Calculated properties

At the r²SCAN+D3(BJ) level, CuNCO (#11) (remark: doubtful) shows an electron band mass of 1.47 m_0.
According to HSE06 hybrid DFT, WMo (Fd-3m) has a Voigt-Reuss-Hill Poisson ratio ν_VRH of 0.284, an aggregate compressional wave velocity VP of 5.901 km s⁻¹, a transverse acoustic velocity vT in polycrystalline form of 3.241 km s⁻¹ and a Debye temperature derived from elastic moduli of 430.2 K.
According to r2SCAN meta-GGA, HgMgSeTe (#31) has a volume per atom of 31 Å³ per atom.
According to HSE06 hybrid DFT, Gd2S3-type Y2O3 (Pnma) has a computed Eg^dir of 4.289 eV. As measured, Y2O3 (cubic, Ia-3) has a band gap of 5.6 eV.